Calculated properties

ωB97M-V/SMD//B3LYP-D4 with no outer waters run on aqueous conversion of [Cu(C3H6NO2)(H2O)4]⁺ (octahedral, doublet, ligand bound by 1 amine N and 1 carboxyl O) to [Cu(C3H6NO2)(H2O)2]⁺ (square planar, doublet, ligand bound by 1 amine N and 1 carboxyl O), balanced by liquid water; ligand, in any protonation state: L-alaninate (remark: not checked against measurements) finished: standard Gibbs energy change (ΔG°, 25 °C) = 7.1 kJ mol⁻¹